DFT results

| Compound | Method | Shortest film–substrate distance [Å] | Interface dipole barrier [eV] |
|---|---|---|---|
| cubic V3Sn (111)/cubic BeS (111)A, coincidence cell 4 | r²SCAN+rVV10 | 2.24 | -1.21 |